First-principles data

r2SCAN+D3(BJ) run on rhombohedral HfNF (space group No. 166) finished: average volume per atom = 11.4 Å³/atom
LDA run on tetragonal In2Cu2Au (space group No. 107) (remark: doubtful: it includes the strain energy of another functional's geometry) finished: formation enthalpy = 0.03 eV per atom
PBEsol run on monoclinic MoTi (space group No. 12) finished: K0 = 182 GPa
PBEsol run on rhombohedral Co10MoAl (space group No. 148) finished: calculated density = 9.120 g/cc, mean nearest-neighbour distance = 2.455 Å, a-axis length = 4.309 Å, c-axis length = 24.20 Å, mean distance d_avg of the 12 nearest atoms from the Al site = 2.482 Å
MEAM (force field) run on Mn2FeCo (space group Amm2), +0.5% biaxial strain in the (001) plane finished: ΔE vs. the undeformed cell = 0.414 meV per atom, avg. in-plane stress (+ = tension) = 1.083 GPa
HSE06 run on Ta3Pd (space group Cmmm), at 8 GPa finished: polycrystalline shear wave velocity = 1.839 km s⁻¹, Debye temperature derived from elastic moduli = 243.2 K
r2SCAN run on AgCuBi (space group I4/mmm), +1.2% uniaxial strain along [100] finished: average volume per atom = 20.3 Å³/atom
r2SCAN run on Rb2CuAuCl2Br4 (space group I4/mmm), at 1 GPa finished: average volume per atom = 28.6 Å³/atom
AM05 run on Cs2Zn2SbP (space group P-6m2), P-6m2 order with 50% unlike pairs (remark: doubtful: it includes the strain energy of another functional's geometry) finished: relative energy vs. the P-6m2 ordering with 0% heteroatomic pairs = -31.67 meV per atom
MACE-MPA-0 (machine-learned potential) run on cubic Pt6Sc2B (space group No. 225) finished: average volume per atom = 15.4 Å³/atom
r2SCAN run on hexagonal Zr8Ti (space group No. 191) finished: calculated density = 6.415 g/cc, mean nearest-neighbour distance = 2.927 Å, a-axis length = 8.645 Å, c-axis length = 3.110 Å, mean distance d_avg of the 14 nearest atoms from the Ti site = 3.216 Å
HSE06 run on cubic SnIrMnHf (space group No. 216) finished: calculated lowest direct bandgap = 1.839 eV, directionally averaged hole effective mass (harmonic mean) = 0.292 m_e
HSE06 run on orthorhombic In3Rh (space group No. 63) (remark: doubtful: it includes the strain energy of another functional's geometry) finished: ΔE relative to P42/mnm = 52.79 meV per atom
HSE06 run on orthorhombic Au2PdNi3Ta2 (space group No. 24) (remark: doubtful: it includes the strain energy of another functional's geometry) finished: energy relative to the ordered C222 structure = -24.09 meV per atom
vdW-DF2 run on TaIr2 (space group Cmmm), -4.5% uniaxial strain along [100] finished: average DOS within approximately ±0.2 eV of the Fermi level = 0.512 states/eV per atom
HSE06+D3 run on orthorhombic C2H6IP (space group No. 61) finished: average volume per atom = 14.1 Å³/atom
PBEsol run on orthorhombic Cd2GeO4 (space group No. 55), using the Cd2SnO4 cell parameters (remark: doubtful: the gap is so narrow that the bands may be crossed or inverted) finished: calculated lowest direct bandgap = 0.110 eV
LDA (VWN)+U run on trigonal VTiZr2S8 (space group No. 164) finished: calculated band gap = 0.00 eV
PBEsol+DMFT run on orthorhombic Ni2FeB (space group No. 62) finished: calculated band gap = 0.00 eV
PET-OMat-S (machine-learned potential) run on cubic WS3 (space group No. 221), +1% strain applied along the [111] axis finished: average volume per atom = 25.7 Å³/atom
r2SCAN+rVV10 run on ZrV2Se4Te2 (space group P3m1) finished: average volume per atom = 23.9 Å³/atom
mBEEF run on W2FeB2 (space group P4/mbm), +1.5% uniaxial strain along [001], other dimensions held finished: calculated band gap = 0.00 eV
r2SCAN run on MnGa2SbO8 (space group Cmmm), at 15 GPa finished: a-axis length = 6.192 Å, b = 6.290 Å, c-axis length = 5.906 Å, calculated density = 6.412 g/cc, mean nearest-neighbour distance = 1.868 Å, shortest O nearest-neighbour distance = 1.808 Å
rVV10+SOC run on C54 TiGe2 finished: average DOS within approximately ±0.2 eV of the Fermi level = 0.391 states/eV per atom
PBEsol run on tetragonal Fe3N2 (space group No. 139), treated as non-magnetic finished: average DOS within approximately ±0.4 eV of the Fermi level = 1.551 states/eV per atom, energy relative to the ferromagnetically initialized state = 175.1 meV per Fe atom
HSE06+D3(BJ) run on trigonal AgScP2Se6 (space group No. 163) finished: calculated band gap = 2.42 eV
HSE06 run on gamma-MgH2 (space group Pbcn) finished: longest center-to-vertex distance in the H coordination polyhedron = 1.990 Å
PBEsol+D3(BJ) run on trigonal InB7P6As2 (space group No. 156), under biaxial strain of -0.8% in the (0001) plane finished: average DOS within approximately ±0.4 eV of the Fermi level = 0.109 states/eV per atom
DD-RSH-CAM run on HfTi3O8 (space group Immm) finished: calculated band gap = 4.48 eV
LDA run on monoclinic Sn4Pd2Ni (space group No. 8), under biaxial strain of -4.5% in the (010) plane finished: average DOS within approximately ±0.2 eV of the Fermi level = 0.397 states/eV per atom
LDA run on tetragonal MnZnAsO (space group No. 129), spin-parallel state finished: net magnetic moment μ = 1.02 μB/atom
r2SCAN run on orthorhombic CdLaCsSe3 (space group No. 63) finished: CBM effective mass = 0.29 m_e